First-principles data

| Crystal | Space group | Case | Method | Remark | Result |
|---|---|---|---|---|---|
| CuOSY | Pmm2 | +0.8% biaxial strain in the (001) plane | MACE-MPA-0 (machine-learned potential) | - | lowest optical phonon at the zone centre (negative if imaginary) 93.15 cm⁻¹ |
| BaPbSn2S4 | C2/m | +1.5% biaxial strain in the (010) plane | MACE-MPA-0 (machine-learned potential) | - | energy relative to the unstrained cell 2.184 meV/atom; mean in-plane stress, positive in tension 0.805 GPa |
| As$_{2}$Ca$_{2}$OSr$_{2}$ | Imm2 | on the lattice of Sr2Ca2Sb2O | SevenNet-0 (machine-learned potential) | - | lowest optical phonon at the zone centre (negative if imaginary) -32.62 cm⁻¹ |
| MnPbSTe | R3m | - | DFT-r2SCAN | not the ground state | calculated band gap 0.78 eV |